GGA-PBE predicts that rhombohedral ordered PdTe0.75S1.25 (R3, #146) (remark: doubtful: the cell and its end members may not have kept one structure) has an energy of mixing from PdTe2 and PdS2 in the Pa-3 structure of 32.48 meV/atom.

PET-OMat-S (machine-learned potential) predicts that rhombohedral ordered PdTe0.25S1.75 (R3, #146) (remark: doubtful: the cell and its end members may not have kept one structure) has an energy of mixing from PdTe2 and PdS2 in the Pa-3 structure of 27.63 meV/atom.